Calculated properties

Nb3C2 in Fddd / the RPA on formation and cohesion (on r2SCAN's orbitals) / RPA formation energy -0.64 eV/atom / E_coh (RPA) 7.66 eV/atom
orthorhombic AgTaWO₆ in Ima2 / the RPA on formation and cohesion (on r2SCAN's orbitals) / RPA formation energy -2.12 eV/atom / E_coh (RPA) 5.90 eV/atom
Ni5Zn2Sb in I4/mmm / the RPA on formation and cohesion (on r2SCAN's orbitals) / RPA formation energy -0.19 eV/atom / E_coh (RPA) 3.47 eV/atom